DFT results

Calculations on Sr6ZrSe8 (space group Fm-3m) with r2SCAN meta-GGA yield an E_f of -2.20 eV/atom.
Calculations on La2WN4 (space group Fddd) (no spin) with r2SCAN meta-GGA yield a V/N of 17.1 Å^3/atom.